Computed values

Within LC-ωPBE-D3(BJ)/SMD//B3LYP-D4, the aqueous cleavage of the Si-H bond of Si-H on the dimer of a nine-atom cage cut from Si(100) and capped with H (a cluster model of silicon) by OH⁻ with N(CH3)4⁺ (1 M pre-complexed etchant, +3 explicit H2O, associative route) (remark: this method missed its lab check) is found to have a ΔG_RC relative to isolated reactants (T = 25 °C) of 20.1 kJ/mol, a ΔG‡(TS1) vs. separated reactants (Si–O formation, 25 °C) of 50.4 kJ/mol, a free energy of the adduct intermediate relative to the isolated reactants at 25 °C of 31.3 kJ/mol, a ΔG(TS2, Si–H cleavage + H transfer) vs. separated reactants at 25 °C of 70.7 kJ/mol and a relative free energy of the product complex (PC) at 25 °C, with the sum of the isolated reactants set to zero of -59.1 kJ/mol.
the oxidation of the Al–P bond in the AlP cluster model Al(OH)2(H2O)-PH2 by Br2 in aqueous solution (3 extra explicit H2O, [etchant] = 1 M, multistep oxidation pathway) was studied in PBE0-D3(BJ)/SMD//B3LYP-D4 (remark: this method missed its lab check; includes the metal's uptake of water; the metal may hold too few waters), where its ΔG_RC relative to isolated reactants (T = 25 °C) equals -3.2 kJ/mol, its Gibbs energy of the intermediate relative to the separated reactants (with the bond whole and no new group other than water on the metal after the oxidant has split, 25 °C) equals -195.4 kJ/mol and its relative free energy of the product complex (PC) at 25 °C, with the sum of the isolated reactants set to zero equals -327.9 kJ/mol.